Computed values

Crystal & Case & Functional & Remark & Result \\
\hline
bare NiAl(110) & reaction aniline → NHPh* + H* (by N-H scission), 0.92 nm² cell & rev-vdW-DF2//r2SCAN+rVV10 & not checked against measurements & reaction energy (from the separated reactants to the adsorbed products) -0.75 eV \\
4H-polytype SiC(0001) otherwise covered by H & reaction NH2* → NH* + H* (decomposition of an adsorbed fragment; the group's H moves to a surface Si atom that is two bonds from its site) at two neighbouring top atoms (Si-NH2 and bare Si), 0.98 nm² cell & ωB97M-V//r2SCAN+rVV10 with a CCSD(T) cluster correction & not checked against measurements & reaction energy 1.05 eV \\
N$_2$* dissociation to 2 N* on Ir(111) pre-covered with 13.6 F atoms/nm² & 1.03 nm² cell & rev-vdW-DF2 & not checked against measurements & reaction energy (each species adsorbed separately) 2.65 eV \\
N$_2$H$_4$* dissociation to NH$_2$NH* + H* on Br/Mo(110) with 6.2 Br atoms/nm² & 1.12 nm² cell & RPBE//rev-vdW-DF2 & not checked against measurements & reaction energy (each species adsorbed separately) -0.89 eV \\
hydroxylated monoclinic ZrO2(-111), with 4.5 bridging OH per nm² & reaction [C5H13O2Si]* + HfCl4 → Cl* + [C5H13O2Si]HfCl3* at a full inhibitor layer of trimethoxy(propyl)silane (bound by Si(nPr)(OMe)3 + H* → SiC5H13O2* + CH4O; 2.3 per nm²), 1.33 nm² cell & r2SCAN+rVV10 & not checked against measurements; in the adsorbed product the ligand only bridges to the surface; other bonds change too & reaction energy (from the separated reactants to the adsorbed products) -0.30 eV \\
organosilicate glass (SiCOH) with two methyl groups to three Si (modelled as Si27C18O45H54) & reaction Si-O + H2 → Si-H + H-O of one molecule with one Si-O bond, at one 1.64 Å bond picked as typical, with the attacked Si bonded to 3 O and 1 C, and the leaving O to 2 Si at an angle of 134° to the bond & r2SCAN on r2SCAN+rVV10 geometries & the same calculation in r2SCAN+rVV10 missed its lab check on reaction energies; the glass is a bond-switching model & reaction energy (from the free gas and the empty glass, negative if favourable) 1.27 eV \\
amorphous Al2O3 with 7.2 OH per nm² & reaction OH* + PhCOOH → C7H5O2* + H2O (PhCOOH = benzoic acid), 1.11 nm² cell & HSE06-D3(BJ)//r2SCAN+rVV10 & not checked against measurements; one patch of a glass that a learned potential made; the slab has a lower form & reaction energy (from the separated reactants to the adsorbed products) -1.24 eV \\
conversion of Ti(CH$_3$CH(CH$_2$)CH$_3$)Cl$_3$* + H* to TiCl$_3$* + CH$_3$CH(CH$_3$)CH$_3$* over the Al-terminated (110) surface of Al$_3$Ti & - & RPBE//rev-vdW-DF2 & this method puts whole depositions too far uphill & reaction energy (each species adsorbed separately) -0.88 eV \\